isolated Ge⁰–Tl⁰ atom pair, lowest state identified, spin-unrestricted SCF by scalar-relativistic r²SCAN => total spin squared ⟨S²⟩ at an interatomic distance of 0.8 Å 0.75, total spin squared ⟨S²⟩ at an interatomic distance of 0.9 Å 0.75, total spin squared ⟨S²⟩ at an interatomic distance of 1 Å 0.76, total spin squared ⟨S²⟩ at an interatomic distance of 1.1 Å 0.76, total spin squared ⟨S²⟩ at an interatomic distance of 1.2 Å 0.76, total spin squared ⟨S²⟩ at an interatomic distance of 1.3 Å 0.76
BaSi₂ (barium silicide) in P6/mmm, r2SCAN-optimized geometry by HSE (remark: the lattice has imaginary phonons at 295 K in one or more functionals) => G/A (ballistic) across (0001) 0.331 ×10¹⁵ S/m², G/A (ballistic) across (101̄0) 0.691 ×10¹⁵ S/m², G/A (ballistic) across (112̄0) 0.695 ×10¹⁵ S/m², G/A (ballistic) across (101̄1) 0.600 ×10¹⁵ S/m²
two H at a single O vacancy site in amorphous In Ga Zn oxide with In, Ga and Zn in the atomic ratio 3:1:1, mean over sites, EF = E_CBM, vs. ½O₂ and ½H₂ by HSE (remark: a learned potential made the glass; not checked against measurements) => formation energy in charge state +2 2.07 eV, formation energy in charge state 0 3.76 eV
amorphous multicomponent oxide with In, Ga and Zn cations in a mole ratio of 2:1:3, O atom (bonded to 1 In, 1 Ga and 2 Zn; 3.53 Å from the defect) at an O vacancy (charge 0; the missing O was bonded to 1 In, 1 Ga and 2 Zn; nearest metals Zn at 1.7 Å, In at 1.7 Å, Ga at 2.0 Å, Zn at 2.4 Å and Zn at 3.5 Å) by r²SCAN (remark: such values missed their lab check; a learned potential made the glass; it may ionize in a larger cell; includes a lasting rearrangement of the glass) => C_Q(¹⁷O) 3.43 MHz, quadrupolar asymmetry parameter ηQ 0.28
bare Cu(100), ordered monolayer of the thiol C2H6S (R-SH → RS* + ½ H2, R = ethyl), 5.26 molecules per nm², 2 per cell by BEEF-vdW on rev-vdW-DF2 geometries (remark: this kind of calculation missed its lab check; without the metal adatoms that real thiolates bind; such changes were mostly too negative) => work function shift ΔΦ on coating -1.76 eV
complexation equilibrium [Co(C₃H₂O₄)(H₂O)₄](aq) + C₃H₂O₄²⁻(aq) ⇌ [Co(C₃H₂O₄)₂(H₂O)₂]²⁻(aq) + 2 H₂O, ligand, in any protonation state: malonate by LC-ωPBE-D3(BJ)/SMD//B3LYP-D4 with no outer waters (remark: the same calculation in ωB97M-V/SMD missed its lab check; the method's mean absolute error on like measurements is 8.8 log units) => binding constant expressed as log10 K at 25 °C 10.5
bare Mo(110), reaction Hf(NMe2)4 → C8H23HfN4* + H* (by C-H scission; Hf(NMe2)4 = tetrakis(dimethylamido)hafnium) at a full inhibitor layer of (dimethylamino)trimethylsilane (bound by SiMe3(NMe2) → SiC5H14N* + ½ H2; 2.0 per nm²), 1.54 nm² cell, gas at 10 Pa by transition-state theory on optB88-vdW//r²SCAN+rVV10 (remark: not checked against measurements; an unconfirmed saddle; assumes that the H is carried off; the inhibitors move aside, over an unknown barrier; with estimated vibrations) => log10 of the net rate per site in s⁻¹ at 150 °C, for this reaction in the absence of competing ones -8.9, log10 of the net rate per site in s⁻¹ at 250 °C, for this reaction in the absence of competing ones -8.4, log10 of the net rate per site in s⁻¹ at 350 °C, for this reaction in the absence of competing ones -8.0
4H-carborundum, F-on-C substitution, 4H polytype, charge +3, on the C site with 4 Si at 1.88 to 1.90 Å, atom: F with 4 Si at 1.88 to 2.33 Å, part of the defect by r²SCAN => net Bader charge on F in the ground state -0.92 e
the reaction Co(tmeda)Cl* → CoCl* + tmeda* on Co/Si-terminated CoSi(100) precovered with 15.4 Si per nm², 1.56 nm² cell, tmeda: tetramethylethylenediamine by optB88-vdW//rev-vdW-DF2 (remark: the same calculation in rev-vdW-DF2 missed its lab check on clean surfaces' barriers; the surface itself rearranges; the layer rearranges into a higher form than its reference, and a lower one may exist; an adsorbed state may be short-lived; the saddle has no imaginary mode on a rigid slab; the layer is metastable; a lower path, on which other bonds change too, may exist; DFT didn't follow the whole path; the saddle is mainly another motion than the bond's breaking) => reverse activation barrier from the separately adsorbed products 1.09 eV
two H trapped at one O vacancy in amorphous Ga–Zn–O with an Ga:Zn cation ratio of 1:1 by DD-PBE0 (remark: a learned potential made the glass; not checked against measurements) => standard deviation of the (+2/0) charge transition level over sites 0.29 eV, standard deviation of the (+2/0) charge transition level over sites, after any downhill hop in each charge state 0.20 eV
gaseous PMe2(OiPr) by PBE0-D3(BJ) => P-C bond length (central atom to ligand) 1.828 angstrom, P-O bond length (central atom to ligand) 1.653 angstrom, q_IAO of the central P 0.80 e, q_Bader(P), central atom 1.82 e
NbF₅ + CH₃ → NbF₄ + CH₃F (abstraction, gas phase) by PW6B95-D3(BJ)//ωB97X-D3(BJ) (remark: the same calculation in ωB97M-V missed its lab check on transition metals' reaction enthalpies) => enthalpy change from reactants to products at 298 K 41.1 kJ mol⁻¹
bare W(110), reaction Hf(NEtMe)4 → C12H31HfN4* + H* (by C-H scission; Hf(NEtMe)4 = tetrakis(ethylmethylamido)hafnium) at a full inhibitor layer of acetylacetone (enol) (bound by Hacac → C5H7O2* + ½ H2; 2.7 per nm²), 1.48 nm² cell, gas at 10 Pa by transition-state theory on rev-vdW-DF2//r²SCAN+rVV10 (remark: not checked against measurements; a product has no bond to the surface, and might desorb; with estimated vibrations) => base-10 logarithm of the reverse rate coefficient in s⁻¹ at 250 °C -0.2
Σ3 [11̄0](111) symmetric tilt grain boundary in RuAl of CsCl type, doped with F on an interstitial site, one segregated atom for every 0.62 nm² of boundary by GGA-PBEsol (remark: not checked against measurements; the fracture surfaces are metastable) => solute-induced change in the work of separation per solute atom in the Rice-Wang model, lowest-energy site on either fracture surface (negative = embrittling) -2.67 eV
theta-copper dialuminide, r2SCAN-optimized geometry by r²SCAN + Boltzmann transport with a constant mean free path (remark: this method missed its lab check; the bands' parts of the mean Hall coefficient nearly cancel, so unequal scattering could change even its sign) => nH(295 K) from the magnitude of the mean Hall coefficient 10.4 ×10²² cm⁻³, Hall mobility at 295 K divided by the mean free path in nm 0.766 cm2/V·s
amorphous InGaZnO4 (cooled at 3 K/ps), O atom (bonded to 3 In and 1 Ga; to 3 In without the defect; 2.74 Å from the defect) at interstitial H (charge -1; as H on metal; nearest metals Zn at 1.6 Å, In at 1.8 Å, In at 3.4 Å, In at 3.4 Å and Zn at 3.4 Å) by r²SCAN (remark: such values missed their lab check; a learned potential made the glass; usually not the lowest form at this charge; includes a lasting rearrangement of the glass) => C_Q(¹⁷O) 2.29 MHz, quadrupolar asymmetry parameter ηQ 0.35